DFT results

Task: estimate the LAK on r²SCAN geometries result for the metal atom (of those within 4 Å) whose 1s level changes most at an O vacancy (charge +2) in low-density amorphous InGaZnO4 (5.24 g/cm³) (remark: such values missed their lab check; a learned potential made the glass; some sites aren't minima in HSE06; most sites include a lasting rearrangement of the glass).
Answer: site-averaged magnitude of the ⁶⁷Zn NMR quadrupolar coupling C_Q (21 such Zn sites) 41.6 MHz, lowest absolute value of C_Q(⁶⁷Zn) across 21 Zn-occupied sites 13.6 MHz, ⁶⁷Zn NMR quadrupolar coupling magnitude abs(C_Q), highest of 21 Zn sites 58.5 MHz, 1σ spread in the magnitude of C_Q(⁶⁷Zn) across 21 Zn sites 14.4 MHz and average absolute quadrupolar coupling constant C_Q of Zn-67, 12 sites bonded to 3 O 51.9 MHz